Calculated properties

Calculations on Au3MgPd2 (space group P-1) with r2SCAN meta-GGA yield an E_form of -0.35 eV/atom.
Calculations on Ba5O4 (space group I4/m) with r²SCAN+rVV10 yield an E_form of -2.45 eV/atom.